First-principles data

## diamond (C), Al substitutional neighboring an O substitutional
DFT (r2SCAN) results
(0/1+) defect level above the top of the valence band: 0.53 eV
(1-/0) defect level above the top of the valence band: 2.54 eV
(2-/1-) defect level above the top of the valence band: 3.90 eV

## As2SO6 (P21212), interstitial Cu
r2SCAN+rVV10 with HSE06 band edges results
(1+/2+) defect level above the top of the valence band: 1.30 eV
(1+/2+) defect level below the bottom of the conduction band: 4.49 eV
(0/1+) defect level above the top of the valence band: 3.21 eV
(0/1+) defect level below the bottom of the conduction band: 2.59 eV
(1-/0) defect level above the top of the valence band: 3.48 eV
(1-/0) defect level below the bottom of the conduction band: 2.31 eV

## AgZn2AlSe4 (I-42m), Zn vacancy
hybrid DFT (HSE06) results
remark: further charges may be stable
(2-/1-) defect level above the top of the valence band: 0.81 eV
(2-/1-) defect level below the bottom of the conduction band: 1.40 eV

## MgP2 (#96), Se at the P position, site 8b at 0.02 0.02 0.63
r2SCAN with HSE06 band edges results
(0/1+) defect level above the top of the valence band: 1.45 eV
(0/1+) defect level below the bottom of the conduction band: 0.71 eV
(1-/0) defect level above the top of the valence band: 1.51 eV
(1-/0) defect level below the bottom of the conduction band: 0.64 eV